formula & case & functional & remark & result \\
\hline
clean rutile-type GeO2(110) & etch step *GeBr3 + HBr(g) → *GeBr3-Br + H (on 1 O) (HBr splitting its H-Br bond; once the site has reacted with 3 HBr), cell area 1.07 nm² & r2SCAN+rVV10 & other bonds change too; sensitive to the slab's thickness & ΔZPE of reaction, from isolated reactants to product 0.16 eV \\
baddeleyite-type hafnia & Hf-site Mg complexed with the Cu interstitial, charge -1, atom: Mg with 6 O at 1.99 to 2.40 Å and 1 Cu at 2.41 Å, part of the defect & PBEsol ΔSCF on r2SCAN geometries & such values missed their lab check, which had only other elements; the frozen core may make Mg's shifts 10 to 20% too large & ΔEB(Mg 2p) relative to Mg_Hf (q = -2) 0.03 eV \\
the gas-phase reaction Cu(C5Me5) → Cu + C5Me5 & - & a collision-limit estimate on ωB97M-V//PBE0-D3(BJ) & not checked against measurements; unsure, as CCSD(T) disagrees & upper-limit estimate of log10(k∞ / s⁻¹) at T = 200 °C -3.9; upper-limit estimate of log10(k∞ / s⁻¹) at T = 300 °C -0.4; upper-limit estimate of log10(k∞ / s⁻¹) at T = 400 °C 2.1 \\
missing O atom with N added, near the boundary of amorphous Al2O3 on amorphous InGaZnO4 & z = 2.5 Å into amorphous InGaZnO4, with z = 0 at interface 2 & HISS & one site in one model; the defect moves or rebonds away from this site; an unsure charge correction; the same calculation in HSE06 missed its lab check & trap energy ET − EV for the +5/+4 transition, with respect to the a-InGaZnO4 valence band 1.63 eV \\
amorphous SiO2 with a surface OH density of 4.1 nm⁻² & band of the symmetric N-C stretch of CH3 bonded to N (one mode per cell) at the reacting site after the step O-H* + SiMe3(NMe2) → O-SiMe2(NMe2)* + CH4, 1.5 nm² surface cell & r2SCAN+rVV10 & such values missed their lab check in r2SCAN+rVV10; one small patch, and a learned potential made the glass; noisy force constants; the product may have lower forms & band position (harmonic approximation) 953 1/cm; harmonic band position after H → D exchange 828 1/cm \\
clean (10-10)-oriented AlN surface & surface Al atom (bonded to H and 3 N; 0.1 Å above the adsorbate-free surface's top heavy atom; one of 2 alike) beside reacted trisilylamine (split into H7NSi3 (on N) and 2 × H (on Al)), 1.08 nm⁻² coverage & r2SCAN+rVV10 & other products may be lower & aluminum–hydrogen bond length 1.60 angstrom; d_min(Al–N) 1.88 angstrom; length of the longest aluminum–nitrogen bond 1.99 angstrom \\
CH3O adsorbed on Rh(111) with a precoverage of 3.0 PF3 nm⁻² & supercell area of 1.01 nm² & rev-vdW-DF2 & this method missed its lab check on clean surfaces & formation energy taking CH4(g), H2O(g) and H2(g) as reference states 0.79 eV; ΔΔE_ads vs. clean surface (positive = weaker binding) -0.04 eV \\
reaction chd* → cyclo[CH2CHCHCHCHCH]* + H* on Ru(0001) precovered with 0.6 cymene per nm² & 1.59 nm² cell, chd: 1,3-cyclohexadiene, cymene: p-cymene & harmonic transition-state theory on optB88-vdW//rev-vdW-DF2 & the same calculation in rev-vdW-DF2 missed its lab check on clean surfaces' barriers; any barrier to entering the layer is left out; may be too fast, as any rise to the separated fragments isn't counted & log10 of the probability of reaction per impinging gas molecule at 300 °C, provided the layer does not block it 0.0 \\